DFT results

Formula & System & Functional & Remark & Mean length of the stretching bonds [Å] \\
\hline
α-cristobalite SiO2(101) surface with 4.9 single silanol groups per nm² & band of the Si-O stretch of O bonded to Hf and Si (mixed with the Hf-O stretch of O bonded to Hf and Si; one mode per cell) at the reacting site after the step O-HfBr3* + H2S → O-HfBr2(SH)* + HBr (earlier: HfBr4 binds at O-H and loses Br as HBr), supercell cross-section 1.6 nm² & rev-vdW-DF2 & the product may have lower forms & 1.630 \\